DFT results

Calculations on Mg on the Sn site in tetragonal GeSi$_2$Sn (No. 115) (doped with 12.5% magnesium and biaxially strained by +2% in the (001) plane) with revPBE yield a calculated HOMO-LUMO energy gap ΔE$_{HL}$ of 0.000 eV. Calculations on Al substituting for Ge in Ge3Si3N8 (P-6) (1 in 6) with PBEsol yield a cell length a of 7.850 Å, a lattice parameter c of 2.991 Å, a mean distance between the dopant and its 4 nearest neighbours of 1.843 Å and a relative change in mean atomic volume of 0.346 %.